DFT results

## HfPt<sub>2</sub>SeTe<sub>5</sub> (space group P3m1), P<sub>Te</sub> center (site 4 of 5), 1 in 20
PET-OMAD-S (machine-learned potential) results
remark: doubtful: it includes the strain energy of another functional's geometry
substitution energy E<sub>sub</sub>: 0.4 eV

## Y-Ag-Mg compound YAgMg (space group P-62m)
PBEsol results
N(E) within ~0.4 eV of E<sub>F</sub>: 0.861 states/eV per atom

## GeSiP2 (space group Cm), (010) surface, 6.9 Å film
LDA results
ionization potential (IP): 5.1 eV

## ordered Zr<sub>0.75</sub>Ti<sub>0.25</sub>GeSi (space group C222)
PET-OMat-S (machine-learned potential) results
Voigt–Reuss–Hill shear modulus: 80.85 GPa
Young's modulus (Voigt–Reuss–Hill average): 196.8 GPa
frequency of the highest optical mode at Γ in the computed cell: 339.8 cm⁻¹
formation energy referenced to the F222 phases of TiGeSi and ZrGeSi: 15.66 meV/atom
isotropic Poisson ratio (VRH): 0.217
longitudinal wave speed c<sub>L</sub> in a polycrystal: 6.165 km s⁻¹

## ScHfSi (scandium hafnium silicide) (space group P6<sub>3</sub>/mmc), (11-20) slab, 9.3 Å film
PBEsol results
average distance from each atom to its closest neighbor: 2.801 Å
z<sub>max</sub> − z<sub>min</sub> of the slab's atomic positions: 8.272 Å
minimum interatomic distance: 2.751 Å

## Sb2Te3 (space group Immm), (100) surface, 4.3 Å film
LDA results
work function φ: 4.4 eV
experimental value: Sb2Te3 (R-3m): work function = 4.45 eV (bulk material value)

## Pd-Ni compound PdNi<sub>5</sub> (space group C2/m), (100) slab, 6.2 Å film
PBE results
N(E) within ~0.2 eV of E<sub>F</sub>: 1.940 states/eV per atom
DOS spin polarization near E<sub>F</sub>: -84.38 %
largest local magnetic moment (spin contribution): 0.757 μ_B

## SrBiO<sub>2</sub>I (space group Cmcm)
MACE-MPA-0 (machine-learned potential) results
ΔH<sub>f</sub>: -2.0 eV atom⁻¹

## LiBeAs (space group P4/nmm), (100) surface, 5.6 Å film
PBE results
average distance from each atom to its closest neighbor: 2.357 Å
z<sub>max</sub> − z<sub>min</sub> of the slab's atomic positions: 4.079 Å
minimum interatomic distance: 2.182 Å

## ordered ZnS<sub>0.6</sub>Se<sub>0.4</sub> (space group R3m), (11-20) slab, 7.7 Å film
PBEsol results
average distance from each atom to its closest neighbor: 2.302 Å
z<sub>max</sub> − z<sub>min</sub> of the slab's atomic positions: 6.507 Å
minimum interatomic distance: 2.237 Å

## Al<sub>2</sub>CO (space group P-6m2), (11-20) slab, 5.2 Å film
PBEsol results
ionization potential (IP): 4.9 eV

## Ga<sub>4</sub>Al<sub>2</sub>P<sub>3</sub>As<sub>3</sub> (space group P3m1), Ge<sub>P</sub> center (site 3 of 3), 1 in 9
HSE06 results
calculated maximum bandgap in the neighbourhood of the Fermi energy: 1.558 eV
calculated gap between the highest occupied and lowest unoccupied levels: 0.000 eV

## Y<sub>3</sub>ScO<sub>6</sub> (yttrium scandium oxide) (space group R3)
r2SCAN results
a-axis lattice constant: 5.677 Å
lattice constant c: 14.82 Å

## Au2CuSn3 (space group P-3m1), (10-10) surface, 7.4 Å film
r2SCAN results
work function φ: 4.3 eV

## Pd5Ni (space group P-3m1)
r2SCAN results
calculated E<sub>g</sub>: 0.0 eV

## ordered Ge<sub>0.75</sub>Si<sub>0.25</sub> (space group P3m1), (11-20) slab, 6.0 Å film, hydrogen-capped
HSE06 results
calculated minimum direct band gap: 3.003 eV